Calculated properties

Task: estimate the r2SCAN meta-GGA result for Pu2C3-type Y2C3.
Answer: magnetic moment per atom 0.00 μB per atom

Task: estimate the r²SCAN+rVV10 result for ZnInO5P [Pnma].
Answer: magnetic moment per atom 0.00 μB per atom

Task: estimate the r2SCAN meta-GGA result for Ti2NiO6 [P42/mnm].
Answer: magnetic moment per atom 0.00 μB per atom

Task: estimate the r²SCAN+U result for Ni5Nb3O12 [R3] (remark: the magnetic order is undecided).
Answer: magnetic moment per atom 0.05 μB per atom

Q: What does HSE06 hybrid DFT give for Hf2ThO6 [C2/m]?
A: The magnetic moment per atom is 0.00 μB per atom.

Task: estimate the HSE06 hybrid DFT result for Ba3Sc4O9 [R-3].
Answer: magnetic moment per atom 0.00 μB per atom

Q: What does r2SCAN meta-GGA give for ZnPd2Ba2 [Immm]?
A: The magnetic moment per atom is 0.00 μB per atom.

Task: estimate the r2SCAN meta-GGA result for Cd4PoSe3 [I-42m].
Answer: magnetic moment per atom 0.00 μB per atom